crystal, symmetry, case, functional, final number of gallium vacancies (V_Ga), final number of phosphorus vacancies (V_P), "number of displaced atoms remaining (interstitial, off-site or antisite)", number of replacement atoms (excluding antisites), final distance of the primary recoil atom from its original lattice site [Å]
GaP, "F-43m, No. 216", "Ga primary knock-on atom (PKA), PKA bonded to 4 P, 144-atom supercell, T = 0 K, recoil about 3° off [-1-1-1] and 68° from the direction to a bonded neighbor, impact parameter 2.1 Å with the P atom 4.0 Å ahead, single trajectory at a PKA energy of 9.95 eV", r²SCAN molecular dynamics, 1, 0.00, 1, 0.00, 4.6